DFT results

At the LDA level, Cd3ZnTeSSe2 (Cm) shows an energy of formation of -0.53 eV/atom.

At the MACE-MPA-0 (machine-learned potential) level, Zr2PbSi (Pmn21) shows an energy of formation of -0.39 eV/atom.